DFT results

We ran DFT-r2SCAN on the (10-10) surface of Ti2CS (space group P63/mmc) (ending in S (out of Ti2S) over 2 Ti (out of Ti2S) and 2 C) and found that its displacement of surface sulfur atoms away from the middle of the slab is 0.07 Å.